Computed values

one-shot HSE06 on r2SCAN+rVV10 orbitals and geometries predicts that an unsupported (-111) nanosheet comprising 2 cationic layers of m-ZrO2 (P21/c) (with 4 × (O replaced by 2 F) on each face per 44 Å² cell) (remark: this method missed its lab check; it may have no barrier to the lower form; only metastable; the k-mesh can miss a band edge) has an ionization energy from the bulk VBM at the surface with the higher vacuum level of 10.51 eV and an IP (bulk VBM, lower-vacuum-level side) of 10.45 eV. r2SCAN+rVV10 predicts that a free-standing (101) film of 8 cation layers cut from polar orthorhombic (Pca21) Hf0.5Zr0.5O2 (polar axis c, Hf and Zr in alternate planes, with 4 H2O taken up on each face and 1 × (H⁺ taken off on the positive face and H⁺ added on the negative face) per 37 Å² cell) (remark: not checked against measurements; some molecules are loosely bound and turn easily; sensitive to the arrangement of H; the k-mesh can miss a band edge) has an ionization potential (IP) on the positive-polarization side of 6.03 eV and an ionisation energy I of the surface with negative bound charge of 4.70 eV. one-shot HSE06 on r2SCAN+rVV10 orbitals and geometries predicts that an unsupported (010) nanosheet comprising 6 cationic layers of m-HfO2 (P21/c) (at -1.5% biaxial strain, bare) (remark: this method missed its lab check; the k-mesh can miss a band edge) has an ionisation potential from the bulk valence band maximum averaged over the two faces of 9.18 eV. one-shot HSE06 on r2SCAN+rVV10 orbitals and geometries predicts that a freestanding Hf0.5Zr0.5O2 membrane with (100) faces and 6 cation layers, derived from the polar oIII polymorph (Pca2_1) (polar axis c, Hf and Zr in alternate planes, 1×2 cell, bare, doped with 1 La for Hf and 1 interstitial H per 51 Å² cell, dopants in the outermost cation layer at the face with the lower vacuum level before doping) (remark: not checked against measurements; the doped film is only metastable; the k-mesh can miss a band edge) has an ionisation energy (face with the higher vacuum level before doping) of 8.36 eV, an ionisation energy (face with the lower vacuum level before doping) of 7.16 eV, an electron affinity (face with the higher vacuum level before doping) of 2.99 eV, an electron affinity (face with the lower vacuum level before doping) of 1.79 eV and a computed band-gap energy (counting any surface states) of 5.38 eV. r2SCAN+rVV10 predicts that a freestanding GeO2 thin film with (001) surfaces and 3 cation layers derived from the orthorhombic α-PbO2-type structure (Pbcn) (indexed on a 4.3 × 5.3 × 4.8 Å cell, bare) (remark: not checked against measurements; it may have no barrier to the lower form; only metastable; the k-mesh can miss a band edge) has a mean IE of the two faces of 7.85 eV, an average electron affinity (EA) of the top and bottom surfaces of 5.22 eV and a computed band-gap energy (counting any surface states) of 2.63 eV. one-shot HSE06 on r2SCAN+rVV10 orbitals and geometries gives a free-standing (100) film of 8 cation layers cut from anatase (I41/amd) TiO2 (2×1 cell, with 2 H2O taken up on each face per 72 Å² cell) (remark: this method missed its lab check; sensitive to the arrangement of H; the k-mesh can miss a band edge) an ionisation potential from the bulk valence band maximum averaged over the two faces of 7.75 eV. r2SCAN+rVV10 predicts that a free-standing (0001) film of 8 cation layers cut from α (corundum, R-3c) Al2O3 (indexed on a 4.8 × 4.8 × 13.0 Å cell, with 1 × (O replaced by NH) on each face per 20 Å² cell) (remark: the same calculation in HSE06 missed its lab check; sensitive to the arrangement of H; the k-mesh can miss a band edge) has an ionisation potential from the bulk valence band maximum averaged over the two faces of 6.37 eV.